Simulation summary

At the rev-vdW-DF2 level, cyclo[CH2CH2CH2CH2CH] adsorbed on Mo(321) (remark: this method missed its lab check) shows a formation energy (against CH4(g) and H2(g)) of 2.56 eV.